r2SCAN run on wurtzite ZnO (space group P63mc), Na on Zn's site next to S on O's site finished: (3+/+) charge transition level above the VBM = -0.18 eV, (+/-) charge transition level above the VBM = -0.04 eV
HSE06 run on wurtzite AlN (space group P63mc), Fe on Al's site finished: (+/0) charge transition level above the VBM = 0.41 eV, (+/0) charge transition level below the CBM = 5.18 eV, (0/-) charge transition level above the VBM = 3.40 eV, (0/-) charge transition level below the CBM = 2.20 eV [expt.: AlN (P63mc): defect level above the valence band 3 eV (for Fe, acceptor, (-/0), Al site, photoluminescence excitation spectroscopy), defect level above the valence band 3 eV (polycrystal, for Fe, acceptor, (-/0) transition, Al site, PL excitation spectroscopy)]
r2SCAN+rVV10 with HSE06 band edges run on orthorhombic ordered W0.5Mo0.5S2 (space group Cmm2), S antisite on the Mo site finished: (0/-) charge transition level above the VBM = 0.78 eV, (0/-) charge transition level below the CBM = 0.76 eV, (-/2-) charge transition level above the VBM = 1.30 eV, (-/2-) charge transition level below the CBM = 0.23 eV
r2SCAN+rVV10 with HSE06 band edges run on stannite Cu2CdSiTe4, substitutional Al impurity at the Si site finished: (0/-) charge transition level above the VBM = 0.04 eV, (0/-) charge transition level below the CBM = 1.25 eV